formula, method, S-H bond length (central atom to ligand) [Å], q_IAO of the central S [e], Bader charge of the central S atom [e]
gaseous SH2, PBE0-D3(BJ), 1.341, -0.27, 0.08